In(acac)3 adsorbed on α-cristobalite SiO2(101) with 4.9 single silanols per nm², coverage 0.61 per nm², intact / RPBE-D3//r2SCAN+rVV10 (remark: the same calculation in r2SCAN+rVV10 missed its lab check) / electronic adsorption energy ΔE$_{ads}$, exothermic negative -1.33 eV